First-principles data

At the r²SCAN on HSE06 geometries level, an Y–Y defect pair (Y_Hf–Y_Hf) in ferroelectric orthorhombic HfO₂ (charge -1, spin 1/2, about C1 symmetry, nucleus: Hf with 7 O at 2.05 to 2.21 Å, 2.12 Å from the atom with the most spin) (remark: this charge is never the stable one; the electron may be partly the host's own; the isotropic part lacks core polarization) shows an A_iso(¹⁷⁷Hf) of -18.0 MHz and a ¹⁷⁷Hf anisotropic hyperfine parameter b (A∥ = a + 2b) of -0.59 MHz.
According to rev-vdW-DF2//r²SCAN+rVV10, SiH3(NMe2) adsorbed on fluorinated rutile SnO2(110), with 4.7 terminal F and 4.7 bridging F per nm² (coverage 0.78 per nm², reacted: its Si on 2 F, rearranged, and in the adsorbate 1 Si-H bond opened and 1 N-H bond formed) (remark: not checked against measurements; electrons probably enter the slab's conduction band, so it's sensitive to the cell and method; depends on the slab's thickness; other products may be lower) has an adsorption energy of the reacted state relative to the gas-phase molecule (negative if exothermic) of -3.63 eV.
According to PBEsol, the band of the antisymmetric N-H stretch of NH2 bonded to Si (one mode per cell) at the reacting site before the step N-H* + N-HfCl3* → (N)2HfCl2* + HCl (earlier: HfCl4 binds at N-H and loses Cl as HCl) on β-Si3N4(0001) with 6.0 NH2 and 6.0 NH per nm² (1.5 nm² cell) has a mean bond distance of the stretching bonds of 1.019 angstrom.
According to r²SCAN on r²SCAN+rVV10 cells, hydrogenated amorphous carbon (a-C:H) with 36% H (remark: the glass is a bond-switching model) has a static dielectric constant of 3.82 and an electronic dielectric constant of 3.73.